DFT results

Compound & Case & Functional & Remark & ²⁹Si a_iso [MHz] & Anisotropic ²⁹Si hyperfine constant b (A∥ = a + 2b) [MHz] \\
\hline
Si & Tc_i center, charge 0, spin 1/2, about D2d symmetry, nucleus: Si with 4 Si at 2.35 to 2.39 Å and 1 Tc at 2.74 Å, 2.74 Å from the atom with the most spin, mean of 4 alike & PBEsol on HSE06 geometries & not a gapped ground state in this method; sensitive to the k-mesh; the isotropic part lacks core polarization & 5.56 & -0.04 \\